DFT results

Task: estimate the r²SCAN result for TiMoN2 in P312.
Answer: intrinsic resistivity at 300 K 81.4 micro-ohm cm

Q: What does HSE06 give for BaCuSbSn in Cmcm, no. 63?
A: The E_f is -0.58 eV atom⁻¹.

Task: estimate the HSEsol result for TiCu2 in Fd-3m (remark: doubtful: it includes the strain energy of another functional's geometry).
Answer: structural energy difference relative to the P6/mmm form 11.92 meV atom⁻¹

Q: What does PBEsol give for Hf₃In₂Zn₂Zr in I4mm, no. 107?
A: The volume is 19.1 Å³/atom.